Computed values

RPBE on r2SCAN+rVV10 geometries gives a shorted capacitor of tetragonal (P42/nmc) ZrO2 (100) between O-ended RuO2(100) electrodes (8 cation planes thick, clamped to the polar phase's lattice, pseudocubic indices, fourfold axis in the plane along the polar phase's long axis, rutile RuO2 strained to fit the film, single domain) (remark: not checked against measurements; an electrode reconstructed; an interface reacted; an electrode reconstructed in the reference capacitor; the film didn't stay polar in the reference capacitor) an energy relative to the same capacitor with a film that started polar of -8 meV per formula unit.